We ran DFT (r2SCAN) on Sc3Hg4C [P21/m] and found that its ρ is 9.71 g cm⁻³, its signed distance to the hull of all other phases (positive above) is 18 meV/atom, its cohesive energy per atom is 3.09 eV/atom and its density of states at the Fermi level is 0.59 per eV per atom.
When FeI6Nb [P-31m] is calculated with r2SCAN+U+rVV10 (remark: the magnetic order is undecided), the max. atomic moment is 3.64 Bohr magnetons, the magnetization is 0.00 T and the ferromagnetic stabilization energy relative to the lowest competing magnetic order is -0.2 meV per magnetic atom.
When AlCoGdLaO6 [Pm] is calculated with r2SCAN+U (remark: the magnetic order is undecided), the max. atomic moment is 6.88 Bohr magnetons, the magnetization is 0.76 T and the ferromagnetic stabilization energy relative to the lowest competing magnetic order is 0.0 meV per magnetic atom.
We ran DFT (r2SCAN) on Dy3S6Sc [R3] and found that its ΔHf is -2.33 eV/atom.
We ran DFT (r2SCAN) on FeIrTi2 [Fm-3m] and found that its max. atomic moment is 1.97 Bohr magnetons, its magnetization is 0.18 T, its spin polarization ratio at the Fermi energy (absolute value) is 52 % and its ferromagnetic stabilization energy relative to the lowest competing magnetic order is 38.2 meV per magnetic atom.
When B3C2Gd2Ni3 [P4/nmm] is calculated with DFT (r2SCAN), the ρ is 7.94 g cm⁻³, the signed distance to the hull of all other phases (positive above) is 1 meV/atom, the cohesive energy per atom is 6.11 eV/atom and the density of states at the Fermi level is 0.30 per eV per atom.
We ran r2SCAN+U on LiMnMo2O11Re [P3] and found that its average volume per atom is 21.0 Å³/atom.
We ran r2SCAN+rVV10 on RbS2V [C2/c] and found that its ρ is 3.13 g cm⁻³, its signed distance to the hull of all other phases (positive above) is 77 meV/atom and its cohesive energy per atom is 4.28 eV/atom.